First-principles data

1. magnesium lead selenide (Mg2PbSe4) (I-42m): PET-OMat-S (machine-learned potential) bulk modulus 20 GPa
2. intermetallic Co2Fe3 (C2/m): MEAM (force field) bulk modulus 200 GPa
3. HfAuGa (F-43m): GGA-PBEsol bulk modulus 137 GPa
4. Cs2CaThSe4 (P2/m): PET-MAD-S 1.6+D3(BJ) (machine-learned potential) bulk modulus 34 GPa
5. nickel tin antimonide (Ni6SnSb) (P-6m2): HSE bulk modulus 186 GPa
6. intermetallic MoNi3 (P63/mmc): HSE bulk modulus 250 GPa
7. Hf2N2Se (P63/mmc): GGA-PBEsol bulk modulus 173 GPa
8. lutetium vanadium sulfide (LuVS4) (C2/c): GGA-PBEsol bulk modulus 84 GPa
9. KLaGeF6 (P3): GGA-PBEsol bulk modulus 42 GPa
10. intermetallic Pd2PtAl3 (P4/mmm): HSE bulk modulus 176 GPa
11. Ta2MoCN2 (Pm): GGA-PBEsol bulk modulus 316 GPa
12. SrCaNCl (P63mc): PET-MAD-S 1.6 (machine-learned potential) bulk modulus 55 GPa
13. Al2B4N5P (R3): GGA-PBEsol bulk modulus 210 GPa
14. HfZrGe2O8 (Cmmm): GGA-PBEsol bulk modulus 221 GPa
15. Na3Ca3AsSb2 (P-62m): PET-OMat-S (machine-learned potential) bulk modulus 34 GPa
16. Mn4Fe2Si5Ge (Imm2): SevenNet-0 (machine-learned potential) bulk modulus 187 GPa
17. strontium zirconium titanium oxide (Sr2ZrTiO6) (C2/m): GGA-PBEsol bulk modulus 170 GPa
18. NaIrTe2 (P-3m1): PET-OMAD-S (machine-learned potential) bulk modulus 53 GPa
19. sodium copper zirconium oxide (Na2Cu2ZrO4) (C2/m): SevenNet-0 (machine-learned potential) bulk modulus 77 GPa
20. BaTiF6 (Fm-3m): vdW-DF-cx bulk modulus 49 GPa
21. cadmium hafnium nitride (CdHfN2) (R-3m): DFT-LDA bulk modulus 212 GPa
22. intermetallic LiYCu4 (F-43m): HSE bulk modulus 79 GPa
23. ScFBrI (R3m): SevenNet-l3i5+D3(BJ) (machine-learned potential) bulk modulus 23 GPa
24. intermetallic Ti2WAl5 (Pmm2): MACE-MPA-0 (machine-learned potential) bulk modulus 145 GPa
25. intermetallic IrAgCu3 (Cm): GGA-PBEsol (remark: doubtful: it relaxed to a cell whose proportions differ from the given one's by over 8%) bulk modulus 189 GPa
26. Hf2AlB6 (P6/mmm): MACE-MPA-0 (machine-learned potential) bulk modulus 183 GPa
27. YHfAs (P4/nmm): HSE bulk modulus 102 GPa
28. Rb2TiBrCl5 (I4mm): PET-OMAD-S (machine-learned potential) bulk modulus 12 GPa
29. intermetallic LiPd2Cu9 (P-3m1): HSE bulk modulus 117 GPa
30. BiInF4 (C2/c): PET-MAD-S 1.6 (machine-learned potential) bulk modulus 16 GPa
31. barium yttrium oxide (BaY2O2) (I4/mmm): MACE-MPA-0 (machine-learned potential) bulk modulus 32 GPa
32. bismuth vanadium oxide (Bi2VO5) (Cmc21): PET-OMat-S (machine-learned potential) bulk modulus 46 GPa